amorphous InGaZnO4 (cooled at 270 K/ps), O atom (bonded to 2 In and 2 Ga; 3.95 Å from the defect) at interstitial H (charge -1; as H on metal; nearest metals Ga at 1.5 Å, Zn at 2.5 Å, In at 2.6 Å, Zn at 2.9 Å and In at 3.3 Å) by DFT-r2SCAN (remark: such values missed their lab check; a learned potential made the glass; usually not the lowest form at this charge) → quadrupole coupling C_Q of ¹⁷O 4.82 MHz, field-gradient asymmetry η 0.61